Crystal  Symmetry  Case  Functional  Remark  Surface formation energy [J/m²]
ScRhAu2  I-4m2  (100) surface, 8.1 Å film  hybrid DFT (HSE06)  doubtful: it includes the strain energy of another functional's geometry  1.5
Cd4S3Se  C2/m  (010) surface, 9.6 Å film  DFT (r2SCAN)  -  0.8
Pb5CdS6  P-3m1  (10-10) surface, 3.6 Å film  DFT (r2SCAN)  -  0.4
monoclinic FeAs4 (iron arsenide)  C2/m, No. 12  (001) surface, t_film = 9.3 Å  hybrid DFT (HSE06)  doubtful: it includes the strain energy of another functional's geometry  1.7
Sc2HfP2  P4/mbm  (101) surface, 12.7 Å film  hybrid DFT (HSE06)  doubtful: it includes the strain energy of another functional's geometry  1.9
orthorhombic Zr-Pd-Au compound Zr2Pd2Au(001) slab  Cmcm, No. 63  t_film = 4.9 Å  EAM (force field)  -  1.3
tetragonal Nb3B2 (niobium boride)  P4/mbm, No. 127  (101) surface, t_film = 7.2 Å  HISS  doubtful: it includes the strain energy of another functional's geometry  3.8
tetragonal Hf-Zr-Ni compound Hf2ZrNi(110) slab  P4/mmm, No. 123  t_film = 8.9 Å  mBEEF  doubtful: it includes the strain energy of another functional's geometry  1.6
tetragonal Nb-W-Mo compound Nb3W4Mo(110) slab  P4mm, No. 99  t_film = 9.0 Å  r2SCAN+D3(BJ)-ATM+SOC  doubtful: it includes the strain energy of another functional's geometry  3.2
rhombohedral Ta-Mo compound Ta4Mo(10-11) slab  R-3m, No. 166  t_film = 11.5 Å  EAM (force field)  -  2.7
cubic Ir6Al2B (iridium aluminum boride)  Fm-3m, No. 225  (111) surface, t_film = 18.1 Å  PET-OMAD-S (machine-learned potential)  -  2.2
orthorhombic KSnBr3 (potassium tin bromide)  Cmcm, No. 63  (100) surface, t_film = 6.4 Å  HISS  doubtful: it includes the strain energy of another functional's geometry  0.2
MgZnSe2  Pmn21  (100) surface, 10.2 Å film  DFT (PBEsol)  -  0.5
AlBN2  P-4m2  (100) surface, 12.6 Å film  LAK  doubtful: it includes the strain energy of another functional's geometry  1.9
monoclinic Y-Rh-Zn compound Y2Rh2Zn(010) slab  C2/c, No. 15  t_film = 8.0 Å  DFT (r2SCAN)  -  1.5
monoclinic Mg2HfO4 (magnesium hafnium oxide)  C2/m, No. 12  (100) surface, t_film = 21.1 Å  DFT-LDA  doubtful: it includes the strain energy of another functional's geometry  0.9